{"compound": "α-Al2O3", "space_group": "R-3c", "system": "Mg on Al's site next to N on O's site, charge -1, spin 1/2, about C1 symmetry, nucleus: Al with 1 N at 1.88 Å and 5 O at 1.88 to 1.97 Å, 1.88 Å from the atom with the most spin", "method": "DD-PBE0 on HSE06 geometries", "e²qQ/h of ²⁷Al [MHz]": -5.88, "∫(ρ↑ − ρ↓) dV over the atom's Voronoi cell [electrons]": 0.003}